With ωB97M-V/SMD//B3LYP-D4 with no outer waters, we obtain for the water-solvated [Hf(C₅H₇O₂)(OH)₃(H₂O)] complex (distorted octahedral, singlet, ligand bound by 2 carbonyl O; ligand, in any protonation state: acetylacetonate) a HOMO level of -9.082 eV, a LUMO level (possibly a diffuse orbital) of 0.429 eV, a continuum solvation energy of -139.5 kJ mol⁻¹ and a molecular dipole moment of 12.83 D. With ωB97M-V/SMD//B3LYP-D4 with no outer waters, we obtain for [Cu(N₂H₄)(H₂O)₅]2+ (solvent: water) (octahedral, doublet, ligand bound by 1 amine N; ligand, in any protonation state: hydrazine) a HOMO level of -10.347 eV, a LUMO level (possibly a diffuse orbital) of -0.867 eV, a continuum solvation energy of -868.7 kJ mol⁻¹ and a μ about the COM of 2.60 D.